DFT results

PNO2F6 [C2/m, no. 12] (+1% equibiaxial strain in (001)) was studied in r2SCAN+D3(BJ), where its energy difference ΔE with respect to the unstrained lattice equals -0.328 meV atom⁻¹ and its mean in-plane stress σ∥ (positive = tensile) equals 0.393 GPa.

AlIn2N2As [P3m1, no. 156] (+2% biaxial (0001) strain at constant perpendicular cell length) was studied in DFT-r2SCAN (remark: doubtful), where its energy difference ΔE with respect to the unstrained lattice equals 9.489 meV atom⁻¹.

Within EAM (force field), Ni9Pt2Co [P-3m1, no. 164] (+0.5% equibiaxial strain in (0001)) is found to have an energy difference ΔE with respect to the unstrained lattice of 0.656 meV atom⁻¹ and a mean in-plane stress σ∥ (positive = tensile) of 1.847 GPa.

Hg3GeO4 [P1, no. 1] (+1.5% biaxial (100) strain at constant perpendicular cell length) was studied in r2SCAN+D3(BJ), where its energy difference ΔE with respect to the unstrained lattice equals 4.247 meV atom⁻¹ and its mean in-plane stress σ∥ (positive = tensile) equals 2.859 GPa.

anti-rutile Ti2N (-1.2% equibiaxial strain in (110)) was studied in SevenNet-l3i5 (machine-learned potential), where its energy difference ΔE with respect to the unstrained lattice equals 4.703 meV atom⁻¹ and its mean in-plane stress σ∥ (positive = tensile) equals -5.137 GPa.

SnCuO2 [C2/m, no. 12] (-3% equibiaxial strain in (010)) was studied in MACE-MPA-0+D3(BJ) (machine-learned potential), where its energy difference ΔE with respect to the unstrained lattice equals 8.325 meV atom⁻¹ and its mean in-plane stress σ∥ (positive = tensile) equals -2.693 GPa.

CuAu-ordered CuInS2 [P-4m2] (+1.6% biaxial strain in the (001) plane, other dimensions held) was studied in DFT-PBEsol, where its energy difference ΔE with respect to the unstrained lattice equals 4.863 meV atom⁻¹ and its mean in-plane stress σ∥ (positive = tensile) equals 2.448 GPa.

corundum-type V2O3 (-0.5% equibiaxial strain in (11-20)) was studied in DFT-PBEsol (remark: doubtful), where its energy difference ΔE with respect to the unstrained lattice equals 0.709 meV atom⁻¹ and its mean in-plane stress σ∥ (positive = tensile) equals -2.092 GPa.

Nb2SrBa3O9 [P-3m1, no. 164] ([0001]–[11-20] shear strain: +4.5%) was studied in DFT-r2SCAN, where its energy difference ΔE with respect to the unstrained lattice equals 6.045 meV atom⁻¹ and its τ_shear equals 2.746 GPa.

Within PET-OMAD-S (machine-learned potential), A15 Mo3Si (+1.5% equibiaxial strain in (001)) is found to have an energy difference ΔE with respect to the unstrained lattice of 10.60 meV atom⁻¹ and a mean in-plane stress σ∥ (positive = tensile) of 7.722 GPa.

Within DFT-r2SCAN, CsUO3Br [P21/m] (+3% uniaxial strain along [010], other dimensions held) is found to have an energy difference ΔE with respect to the unstrained lattice of 5.693 meV atom⁻¹ and an axial stress under uniaxial loading (tensile positive) of 2.389 GPa.

Within PET-OMat-S (machine-learned potential), AlNaSi [P4/nmm, no. 129] (+2% biaxial (001) strain at constant perpendicular cell length) is found to have an energy difference ΔE with respect to the unstrained lattice of 5.236 meV atom⁻¹ and a mean in-plane stress σ∥ (positive = tensile) of 1.935 GPa.

SbS2 [C2/m] (+1.5% biaxial strain in the (001) plane) was studied in r2SCAN+D3(BJ), where its energy difference ΔE with respect to the unstrained lattice equals 3.176 meV atom⁻¹ and its mean in-plane stress σ∥ (positive = tensile) equals 1.447 GPa.

Si5CSn4 [R3m, no. 160] (-1% equibiaxial strain in (11-20)) was studied in PET-OMAD-S (machine-learned potential), where its energy difference ΔE with respect to the unstrained lattice equals 1.904 meV atom⁻¹ and its mean in-plane stress σ∥ (positive = tensile) equals -1.360 GPa.

Within r2SCAN+D3(BJ), C2N2S [Pbca, no. 61] (+3% equibiaxial strain in (100)) is found to have an energy difference ΔE with respect to the unstrained lattice of 1.908 meV atom⁻¹, a mean in-plane stress σ∥ (positive = tensile) of 0.573 GPa and a hole effective mass mh* harmonically averaged over directions of 5.016 mₑ.

Within DFT-r2SCAN, Ba3Mg6Pt3Ag2Au [Fmm2] (+1.5% biaxial strain in the (010) plane) is found to have an energy difference ΔE with respect to the unstrained lattice of 2.797 meV atom⁻¹ and a mean in-plane stress σ∥ (positive = tensile) of 1.166 GPa.

HfTi2Se6 [C2/m] (-0.8% biaxial strain in the (001) plane) was studied in MACE-MPA-0 (machine-learned potential), where its energy difference ΔE with respect to the unstrained lattice equals 0.709 meV atom⁻¹ and its mean in-plane stress σ∥ (positive = tensile) equals -0.592 GPa.

Cr2CoSe4 [C2/m, no. 12] (+3% biaxial (001) strain at constant perpendicular cell length) was studied in MACE-MPA-0 (machine-learned potential), where its energy difference ΔE with respect to the unstrained lattice equals 14.70 meV atom⁻¹ and its mean in-plane stress σ∥ (positive = tensile) equals 3.804 GPa.

Within rVV10, C14H10N4O4 [P-1] (-2.4% uniaxial strain along [100], other dimensions held) is found to have an energy difference ΔE with respect to the unstrained lattice of 0.338 meV atom⁻¹ and an axial stress under uniaxial loading (tensile positive) of -0.478 GPa.

Within DFT-PBEsol, PtCdLa2O6 [R-3, no. 148] (uniaxial [1-100] strain of +1.2%) is found to have an energy difference ΔE with respect to the unstrained lattice of 0.623 meV atom⁻¹ and an axial stress under uniaxial loading (tensile positive) of 1.289 GPa.

Pb2SnNb3O9 [Cmmm] (+1.12% shear strain between [100] and [001]) was studied in PET-OMAD-S (machine-learned potential), where its energy difference ΔE with respect to the unstrained lattice equals 0.142 meV atom⁻¹ and its τ_shear equals 0.320 GPa.

Cu4MgP2 [R-3m, no. 166] (uniaxial [11-20] strain of +2%) was studied in SevenNet-0 (machine-learned potential), where its energy difference ΔE with respect to the unstrained lattice equals 0.577 meV atom⁻¹ and its axial stress under uniaxial loading (tensile positive) equals 0.824 GPa.

Within DFT-r2SCAN, rutile SnO2 ([110]–[001] shear strain: +1.5%) is found to have an energy difference ΔE with respect to the unstrained lattice of 0.842 meV atom⁻¹ and a τ_shear of 1.500 GPa.

L12 CrPt3 [Pm-3m] (+1.5% biaxial strain in the (110) plane) was studied in CHGNet 0.3.0 (machine-learned potential), where its energy difference ΔE with respect to the unstrained lattice equals 4.036 meV atom⁻¹ and its mean in-plane stress σ∥ (positive = tensile) equals 2.856 GPa.